Calculated properties

Task: estimate the r2SCAN + Landauer transport result for the Σ43 (761)[-111] symmetric tilt grain boundary in fcc Ir (remark: this method missed its lab check; may not be converged).
Answer: areal resistance 0.427 fΩ m², mean electron reflectivity 46.2 % and Landauer conductance divided by cross-sectional area 1.083 ×10¹⁵ S/m²

Task: estimate the r²SCAN result for Ag in solid solution in copper (Fm-3m) (remark: this method missed its lab check on differences between solutes).
Answer: equilibrium vacancy-mechanism diffusion activation energy Q, measured from its lowest-energy site 1.80 eV

Q: What does r2SCAN with semicore states give for an In atom (bonded to 5 O at 2.03 to 2.27 Å) in amorphous phase of InGaZnO4 (270 K/ps quench) (quenched sample no. 6, free of defects) (remark: such values missed their lab check, which had only other elements; a learned potential made the glass)?
A: The ¹¹⁵In quadrupole coupling C_Q (eQV_zz/h) is -264 MHz.

Task: estimate the HSE06 on r2SCAN+rVV10 geometries result for wurtzite GaN with 8.33% Lu on the cation sublattice ((0001) film, biaxial strain ε = +1%, one Ga44Lu4N48 quasirandom cell, lowest-lying unconstrained +P to −P path found, 48 f.u.) (remark: not checked against measurements).
Answer: activation barrier for ferroelectric switching 94.0 meV per formula unit